First-principles data

CH3OH adsorbed on Ru(0001) already carrying 11.8 O adatoms per square nanometre, lateral cell area: 1.02 nm² by rev-vdW-DF2 -> net adsorbate charge (Bader partitioning of the electron density) 0.12 e, adsorption-induced work function shift Δφ -0.95 eV, highest harmonic vibrational frequency of the adsorbate 3525 cm-1
BN on Mo(110) by rev-vdW-DF2 -> net adsorbate charge (Bader partitioning of the electron density) -1.26 e, adsorption-induced work function shift Δφ for a surface area of 1.12 nm² per adsorbate 0.08 eV, highest harmonic vibrational frequency of the adsorbate 1228 cm-1